Computed values

| formula | case | method | remark | result |
|---|---|---|---|---|
| amorphous In-Ga-Zn oxide (In:Ga:Zn = 5:1:3) | Ga atom (bonded to 4 O; 2.78 Å from the defect) at an O vacancy holding one H (charge +1; as H on metal; the missing O was bonded to 2 In, 1 Ga and 1 Zn; nearest metals In at 2.0 Å, In at 2.2 Å, Zn at 2.5 Å, Ga at 2.8 Å and Zn at 3.6 Å) | r2SCAN | such values missed their lab check; a learned potential made the glass; the structure isn't a minimum in HSE06 | gallium-71 quadrupolar coupling C_Q 17.8 MHz; η_Q 0.68 |
| InGaZnO4 quenched into the amorphous state at 270 K ps⁻¹ | Ga atom (bonded to 4 O; 3.45 Å from the defect) at interstitial H (charge +1; as a hydroxyl; nearest metals Ga at 2.4 Å, Zn at 2.4 Å, Zn at 2.6 Å, Zn at 2.9 Å and Zn at 3.2 Å) | LAK on r2SCAN geometries | such values missed their lab check; a learned potential made the glass | gallium-71 quadrupolar coupling C_Q 16.1 MHz |